Computed values

hydroxylated rutile SnO2(110), with 4.7 terminal OH and 4.7 bridging OH per nm², ordered monolayer of the aminosilane C14H16F17NSi (O-H* + R-SiMe2(NMe2) → O-SiMe2R* + HNMe2, R = 1H,1H,2H,2H-perfluorodecyl) by r²SCAN+rVV10 on rev-vdW-DF2 geometries (remark: not checked against measurements; sensitive to the slab's thickness; a small difference, which magnifies errors) -> reaction energy per additional molecule as coverage goes from 2.33 to 3.11 nm⁻² (negative if favourable) 0.1 eV